First-principles data

At the r2SCAN molecular dynamics level, one impact of a neutral 5 eV H atom on H-terminated Si(100)-(2×1) (one H per dimer atom) (impinging normally, impact parameters 1.92 Å (Si, 1.2 Å below the top) and 0.14 Å (Si, 2.5 Å below the top), slab 0 K, depth below the host's uppermost atom, negative if above) (remark: one trajectory, not a mean) shows a distance from the projectile to its nearest atom (at 12.9 fs) of 1.02 Å, a distance from the projectile to its nearest atom (at 13.2 fs) of 1.01 Å, a distance from the projectile to its nearest atom (at 18 fs) of 1.74 Å, a distance from the projectile to its nearest atom (at 24.4 fs) of 1.46 Å, a distance from the projectile to its nearest atom (at 31.1 fs) of 1.86 Å and a distance from the projectile to its nearest atom (at 35.6 fs) of 2.91 Å.